DFT results

## bilayer of HfSSe (Se-Hf-S from the bottom) on GaSe midway between AbbA BcA and AbbA CaB stacking, stacking sequence read from the bottom up, capital letters denote anions, lattice-matched by strain
optB86b-vdW results
remark: not checked against measurements; sensitive to the choice of valence shells
stacking energy ΔE referenced to AbbA BcA: 19.36 meV per unit cell
vdW gap d_vdW (atomic plane to atomic plane): 3.263 Å